Calculations on SrCu2S2 [I4/mmm] with r²SCAN yield an elastic tensor component C44 of 17.20 GPa.

With PET-OMat-S (machine-learned potential), we obtain for MoTiN2 [P4/mmm] an elastic tensor component C44 of 40.75 GPa, a Hill-averaged Poisson ratio of 0.364, a longitudinal sound speed in the polycrystalline material of 7.353 km/s, an isotropic aggregate V_S of 3.395 km/s and a Debye temperature (elastic) of 531.1 K.

With PET-OMat-S (machine-learned potential), we obtain for RuCoPdSi6 [P3m1] an elastic tensor component C44 of 56.21 GPa.

With SevenNet-0 (machine-learned potential), we obtain for Y3AlO6 [R3] an elastic tensor component C44 of 68.27 GPa, a Hill-averaged Poisson ratio of 0.300, a longitudinal sound speed in the polycrystalline material of 6.772 km/s, an isotropic aggregate V_S of 3.617 km/s and a Debye temperature (elastic) of 510.9 K.